Simulation summary

compound; system; theory; remark; Bader net atomic charge of the reacting O at the saddle point [e]; Bader net atomic charge of the reacting H at the saddle point [e]; Bader net atomic charge of the reacting Hf at the saddle point [e]; Bader net atomic charge of the reacting C at the saddle point [e]
amorphous SiO2 with 4.1 OH per nm²; "reaction O-H* + HfCp2Cl2 → O-Hf(C5H5)Cl2* + CpH (HfCp2Cl2 = dichlorobis(cyclopentadienyl)hafnium) at a full inhibitor layer of acetic acid (bound by AcOH + OH* → C2H3O2* + H2O; 3.4 per nm²), 1.45 nm² cell"; r2SCAN+rVV10; "a spectator ligand has slipped on or left its metal; one patch of a glass that a learned potential made; the slab has a lower form"; -1.52; 0.40; 2.44; -0.32